r²SCAN+rVV10 predicts that C₁₅H₁₀ClFO₃S (P1̄) has an electron effective mass me* (8° off the b-axis) of 3.6 m_e, an electron effective mass at 12° from the normal to the bc plane of 10 m_e and an electron effective mass along a direction 14° from the reciprocal axis c* of 28 m_e. r²SCAN shifted to the HSE06 gap gives Na2AgScF6 (R3) a n(0) of 1.47, an optical permittivity ε_opt of 2.16, an index of refraction at 589 nm of 1.48, a zero-frequency electronic birefringence Δn(0) of 0.002, a Δn at 589 nm of 0.002 and a constringence of 66.